Task: estimate the r²SCAN result for Ti at the Σ5 (210)[001] symmetric tilt grain boundary in bcc W (one solute atom per 0.90 nm²) (remark: not checked against measurements).
Answer: surface segregation energy from a substitutional site in bulk W, solute left at its as-cleaved site (negative if bound) -0.25 eV